1. Si(100)-(2×1), with one H on each dimer atom, etch step H2O2(g) → H2O (near the surface, with no covalent bond to it) + O (on the site's own Si and its neighbour Si), with the surface's Si-Si (the named bond) parted (the first reaction of H2O2 near the Si-Si dimer bond of (*Si)2(*SiH)Si(OH)), 1.18 nm² cell: transition-state theory on ωB97M-V//r2SCAN+rVV10 (remark: r2SCAN+rVV10 missed its lab check on barriers; another bond may react more easily) log10 r (r in s⁻¹ per free site) from the gas phase at 1 Torr, 25 °C -12.1, log10 r (r in s⁻¹ per free site) from the gas phase at 1 Torr, 250 °C -6.2, log10 r (r in s⁻¹ per free site) from the gas phase at 1 Torr, 600 °C -2.9, log10 of the unimolecular rate constant in s⁻¹ at 25 °C, adsorbed state to transition state -7.8, log10 of the unimolecular rate constant in s⁻¹ at 250 °C, adsorbed state to transition state 0.6, log10 of the unimolecular rate constant in s⁻¹ at 600 °C, adsorbed state to transition state 5.1